| Crystal | Space group | System | Functional | Remark | Largest local magnetic moment (spin contribution) [μ_B] |
|---|---|---|---|---|---|
| monoclinic ClFeO | P2/c | uniaxially strained by +1% along [100] | DFT-LDA | - | 3.775 |
| monoclinic F<sub>8</sub>Mn<sub>3</sub>Ni | P2/m | - | DFT (PBEsol) | - | 4.109 |
| orthorhombic CoF<sub>7</sub>InNa<sub>2</sub> | Ima2 | - | PBE+U | - | 2.800 |
| tetragonal CHfNV | P4/mmm | - | DFT (PBE) | doubtful | 0.222 |